DFT results

Sr2Zn3Al [No. 8]
functional: r2SCAN meta-GGA
hyperbolic window width: 0.00 eV
average interband contribution to Im(ε) in the 800–2500 nm range: 38

ZrPtAl [No. 62]
functional: r2SCAN meta-GGA
hyperbolic window width: 0.00 eV
average interband contribution to Im(ε) in the 800–2500 nm range: 38

Au3Sb2 [No. 15]
functional: r2SCAN meta-GGA
hyperbolic window width: 0.00 eV
average interband contribution to Im(ε) in the 800–2500 nm range: 44

Ba5SrIn3 [P63/mcm]
functional: r2SCAN meta-GGA
hyperbolic window width: 0.00 eV
average interband contribution to Im(ε) in the 800–2500 nm range: 20

La2Ni4CuGa3 [No. 115]
functional: r2SCAN meta-GGA
hyperbolic window width: 0.00 eV
average interband contribution to Im(ε) in the 800–2500 nm range: 36

CaAg4In2Ga [No. 166]
functional: r2SCAN meta-GGA
hyperbolic window width: 0.00 eV
average interband contribution to Im(ε) in the 800–2500 nm range: 42

CdBiSb [No. 2]
functional: r2SCAN+rVV10
hyperbolic window width: 0.00 eV
average interband contribution to Im(ε) in the 800–2500 nm range: 41

Sc4AuAlC2 [P-6m2]
functional: r2SCAN meta-GGA
hyperbolic window width: 0.00 eV
average interband contribution to Im(ε) in the 800–2500 nm range: 23